First-principles data

Task: estimate the MACE-MPA-0 (machine-learned potential) result for TaIr2Ga in I4/mmm.
Answer: arithmetic mean of the Voigt and Reuss shear moduli 100.9 GPa, isotropic Young's modulus in the Voigt–Reuss–Hill (VRH) scheme 270.3 GPa, second-order elastic constant C$_{11}$ 396.9 GPa, second-order elastic constant C$_{12}$ 254.3 GPa, second-order elastic constant C$_{13}$ 213.2 GPa and second-order elastic constant C$_{33}$ 373.8 GPa

Task: estimate the SCAN+rVV10 result for KHClI in Pm (under an applied pressure of 4 GPa).
Answer: volume per atom 24.5 A^3/atom

Q: What does r2SCAN+D3(BJ)-ATM give for GaBiO$_3$ in Cm (under an applied pressure of 6 GPa)?
A: The computed electronic band gap is 2.48 eV.

Q: What does SCAN+rVV10 give for silver gallate (AgGaO$_2$) in I-42d?
A: The computed electronic band gap is 0.25 eV.
As measured, AgGaO2 (β, cristobalite type) has a band gap of 2.18 eV.

Q: What does HSEsol+SOC give for WZr$_3$ in Immm (lattice fixed to that of Ta$_3$W)?
A: The computed electronic band gap is 0.00 eV.

Task: estimate the r2SCAN+D3(BJ) result for ZnGeO3 in P-1.
Answer: lowest Γ-point phonon frequency excluding acoustic modes (imaginary reported as negative) 69.31 cm-1, ε$_∞$ (isotropic average) 3.152 and long-wavelength index of refraction (isotropic average) 1.776

Task: estimate the revTPSS result for Al$_3$NPAs in Imm2 (-1% (001) biaxial strain).
Answer: volume per atom 17.0 A^3/atom

Q: What does r2SCAN give for Bi$_6$Ga$_5$In in P3m1?
A: The volume per atom is 33.1 A^3/atom.

Task: estimate the PBEsol result for VTa$_2$C in P6$_3$/mmc.
Answer: mean density of states in a window of roughly ±0.2 eV centred on E$_F$ 1.056 states/eV per atom

Task: estimate the r2SCAN+rVV10 result for iron(IV) fluoride (FeF$_4$) in Cmmm (ε_[100] = +1.5%, uniaxial) (remark: not the ground state).
Answer: highest Γ-point phonon frequency of the simulation cell 793.5 cm-1, maximum local spin moment 3.190 μB, E(ε) − E(0) 0.024 meV/atom and uniaxial normal stress (compression negative) -0.006 GPa

Task: estimate the WC result for trinickel nitride (Ni$_3$N) in P6$_3$22 (+2.4% (10-10) biaxial strain, out-of-plane dimension fixed).
Answer: mean density of states in a window of roughly ±0.2 eV centred on E$_F$ 0.658 states/eV per atom

Q: What does PBEsol give for Al$_3$PAsSb in Cm?
A: The volume per atom is 24.0 A^3/atom.